| compound | space group | system | method | remark | emission peak energy for radiative electron capture in charge state 0 [eV] |
|---|---|---|---|---|---|
| HfZrO4 | P21 | Pt on Zr's site, an ordered alloy | r2SCAN with HSE06 band edges | such peaks were too low in GaN | 1.26 |